Computed values

[RPBE+D3] B4N3P (P-6m2): average volume per atom = 10.9 Å³/atom